Simulation summary

[r2SCAN] Ba3LaSi4 (space group Pmm2) (remark: the magnetic order is undecided): largest atomic moment = 0.15 μB, magnetisation = 0.03 T, size of the spin polarisation at Fermi level = 18 %
[evGW0 from r2SCAN] KZnAs (space group P6₃/mmc, no. 194): least direct gap by evGW0 = 1.55 eV
[PBEsol] PbCuOSe (space group P4/nmm, no. 129), wavelength: 555, thickness: 200: least plasma energy over polarisations = 1.25 eV, ratio of the second-greatest to the greatest of the three principal plasma energies = 1, reflectance at 555 nm = 17 %, plasmonic quality −ε1/ε2 at 555 nm = 0.00, lightness L* = 48, redness a* = -7
[r2SCAN+rVV10] L21 Fe₂TiSn: largest atomic moment = 2.14 μB, magnetisation = 0.00 T, size of the spin polarisation at Fermi level = 0.00 %